Simulation summary

Q: What does r2SCAN+rVV10 give for the band of the O-H stretch of weakly hydrogen-bonded OH bonded to Si (one mode per cell) at the reacting site after the step O-H* + SiMe3(NMe2) → O-SiMe3* + HNMe2 on fully OH-covered Si-face 4H-SiC(0001) surface (one OH on each surface Si) (in-plane cell area of 1.0 nm²) (remark: not checked against measurements; an idealized termination; the product may have lower forms)?
A: The IR band intensity per simulation cell (electric field along the surface normal) is 19 km/mol.

Q: What does LAK on r2SCAN geometries give for an O atom (bonded to 2 In and 1 Ga; 1.73 Å from the defect) at interstitial H (charge +1; as a hydroxyl; nearest metals Ga at 2.2 Å, Ga at 2.5 Å, Ga at 2.7 Å, In at 2.8 Å and Ga at 3.3 Å) in a-InGaZnO (In:Ga:Zn = 2:2:1) (remark: such values missed their lab check; a learned potential made the glass)?
A: The ¹⁷O QCC (C_Q) is 3.43 MHz.

Q: What does r2SCAN ΔSCF give for the nearest metal to an H on metal at interstitial H (charge -1) in a-InGaZnO (In:Ga:Zn = 3:1:1) (remark: not checked against measurements; a learned potential made the glass; without the cell's charged background, about 0.2 eV higher per unit of positive charge; most sites include a lasting rearrangement of the glass; most sites probably have a lower form)?
A: The In 3d ⟨ΔE_b⟩ over 10 In sites (zero at the mean In binding energy of the film without defects) is -0.14 eV, the In 3d CLS (min. of 10 In sites, site BE minus average In BE in the defect-free film) is -0.45 eV, the E_b(In 3d, highest of 10 In sites) − E_b(In 3d, defect-free film mean) is 0.13 eV, the mean In 3d binding-energy shift of the 3 sites coordinated by 4 O and 1 H, referenced to the mean for In in the defect-free film is 0.00 eV and the mean In 3d binding-energy shift of the 7 sites coordinated by 5 O and 1 H, referenced to the mean for In in the defect-free film is -0.21 eV.

Q: What does RPBE//rev-vdW-DF2 give for CHCCHCO on Co(0001) (remark: the same calculation in rev-vdW-DF2 missed its lab check)?
A: The adsorption energy ΔE_ads (exothermic negative) is -2.26 eV and the E_f [CH4(g)/H2O(g)/H2(g) reference] is 6.55 eV.

Task: estimate the DFT (r2SCAN) result for the oxygen vacancy near the interface of nitridation-treated SiO2 on the polar surfaces of 4H-SiC (defect 5.5 Å deep in amorphous SiO2 from interface no. 1, nitridated SiO2 on the Si face of (0001) 4H-SiC, at a site bound to 2 Si) (remark: one site in one model; shallow levels aren't counted).
Answer: most stable charge state from the VBM to the CBM of 4H-SiC 0.00 e

Q: What does RPBE//r2SCAN+rVV10 give for the reaction H* + H* → H2(g) (recombinative desorption) at neighbouring atoms of two dimers in one row (Ge-H and Ge-H) on otherwise clean Ge(001)-2×1 with its in-plane lattice constant strained by −1.5% (A = 2.48 nm² per surface cell) (remark: r2SCAN+rVV10 missed its lab check on barriers)?
A: The energy barrier is 1.24 eV and the backward barrier from the adsorbed products is 0.78 eV.

Task: estimate the PBE0-D3(BJ)//ωB97X-D3(BJ) result for the gas-phase dissociative ionization e⁻ + OsO3F2 → OsO3F + F⁺ + 2 e⁻ (remark: not checked against measurements).
Answer: minimum energy thermochemically required for the reaction at 0 K 20.36 eV

Q: What does r2SCAN+rVV10//rev-vdW-DF2 give for the Al(acac)(CH3)2 adsorbate on the (110) facet of molybdenum (acac: acetylacetonate) (remark: the same calculation in rev-vdW-DF2 missed its lab check on binding energies; some starts fell apart, so it may be short-lived)?
A: The harmonic-oscillator adsorption free energy at 10 Pa, 200 °C is -1.89 eV, the harmonic-oscillator adsorption free energy at 10 Pa, 300 °C is -1.55 eV and the harmonic-oscillator adsorption free energy at 10 Pa, 400 °C is -1.22 eV.

Q: What does scalar-relativistic r2SCAN give for a free pair of neutral lithium and scandium atoms (energetically most favorable electronic state identified)?
A: The highest occupied one-electron energy level at an internuclear separation of 0.07 Å is -3.66 eV, the highest occupied one-electron energy level at an internuclear separation of 0.1 Å is -3.83 eV, the highest occupied one-electron energy level at an internuclear separation of 0.125 Å is -3.30 eV, the highest occupied one-electron energy level at an internuclear separation of 0.15 Å is -2.80 eV, the highest occupied one-electron energy level at an internuclear separation of 0.2 Å is -2.96 eV and the highest occupied one-electron energy level at an internuclear separation of 0.25 Å is -3.33 eV.

Q: What does DFT (r2SCAN) give for oxygen at the Σ7 (321)[-111] symmetric tilt grain boundary in fcc rhodium (one impurity atom per 0.81 nm²) (remark: only its sign was checked against measurements; the host has moments that may be an artifact)?
A: The Δ(2γ_int) per solute atom in the Rice-Wang model, solute in the as-cleaved position (negative = embrittling) is -2.20 eV and the change in the Griffith work of interfacial separation due to the solute (solute left at the site where cleavage finds it) is -0.43 J m-2.

Q: What does transition-state theory with Eckart tunneling on r2SCAN-D4//ωB97X-D3(BJ) give for the gas-phase reaction HfCl4 + SiH3OSiOSiH3 → Hf(SiCl(OSiH3)2)Cl3 (second reactant: a molecular model of a twofold Si, which is a silylene; surface modeled: silica) (remark: not checked against measurements; overstated, as the saddle lies below the reactants)?
A: The log₁₀ of the second-order rate constant (cm³ molecule⁻¹ s⁻¹) in the infinite-pressure limit at 100 °C is -9.7, the log₁₀ of the second-order rate constant (cm³ molecule⁻¹ s⁻¹) in the infinite-pressure limit at 200 °C is -10.2, the log₁₀ of the second-order rate constant (cm³ molecule⁻¹ s⁻¹) in the infinite-pressure limit at 300 °C is -11.1 and the log₁₀ of the second-order rate constant (cm³ molecule⁻¹ s⁻¹) in the infinite-pressure limit at 400 °C is -11.7.

Q: What does DFT-PBEsol give for the band of the O-H stretch of OH bonded to Si (2 modes per cell) at the reacting site after the step O-H* + O-HfCl3* → (O)2HfCl2* + HCl (earlier: HfCl4 binds at O-H and loses Cl as HCl) on amorphous SiO2 with 4.1 OH per nm² (1.5 nm² cell) (remark: one small patch, and a learned potential made the glass; the product may have lower forms)?
A: The d_avg of the bonds involved in the stretching mode is 0.971 Å.

Task: estimate the ωB97M-V/SMD//B3LYP-D4 with 12 explicit outer waters result for the substitution of C7H5O2⁻ for H2O in aqueous [Ru(H2O)6]³⁺ to form [Ru(C7H5O2)(H2O)5]²⁺ (ligand, in any protonation state: benzoate) (remark: this method missed its lab check; the method's mean absolute error on like measurements is 1.8 log units).
Answer: log stability constant (log₁₀ K) at 25 °C 6.9 and standard Gibbs energy of reaction (Δ_rG°) at 25 °C -39.3 kJ/mol

Task: estimate the r2SCAN+rVV10 result for the reaction Ga(CH3)* + F* + CH4(g) → Ga(CH3)2* + HF(g) at the added Ga atom (originally bonded to 6 F) on GaF3(01-12) with one added GaF3 unit (2.01 nm² cell) (remark: not checked against measurements; a state may be metastable).
Answer: ΔE_rxn for the ligand-uptake step 1.34 eV

Task: estimate the rev-vdW-DF2 result for SiClI2 adsorbed on Si-terminated hexagonal MoSi2(10-11) (remark: the surface itself rearranges; some starts fell apart, so it may be short-lived).
Answer: q_ads (Bader) -0.32 e, ΔΦ (after minus before adsorption) at one adsorbate per 1.07 nm² -0.27 eV and highest harmonic vibrational frequency of the adsorbate 499 cm^-1

Task: estimate the hybrid DFT (HSE06) result for the point defect V_Zr in m-zirconium dioxide (μ_tot(q = -2) = 0 μB, μ_tot(q = -3) = 1 μB, q = -2 in a metastable atomic configuration) (remark: one charge is never the lowest (negative U); one vibration describes it poorly; from an extrapolated curve; such barriers missed their lab check, and real ones can be far lower).
Answer: classical e⁻ capture barrier (CCD curve crossing, q_initial = -2) 0.06 eV and Marcus barrier for electron capture in charge state -2 0.00 eV